crystal  symmetry  theory  result
Ba2SrN3H3  #107  r2SCAN  formation energy -0.74 eV per atom
CsCuC4O4  #8  HSE06, on the structure from r2SCAN  electronic permittivity in HSE06 2.71